(0001) face of ruthenium with 25% of its hcp hollows filled by oxygen in a 2×2 superstructure, surface Ru atom (bonded to H and 9 Ru; 1.2 Å below the adsorbate-free surface's top heavy atom) beside intact adsorbed C2H6, at a coverage of 0.99/nm²
functional: r²SCAN+rVV10
bond distance R(Ru–H): 2.01 Å
min. Ru-Ru bond distance: 2.57 Å
largest bonded Ru–Ru distance: 2.71 Å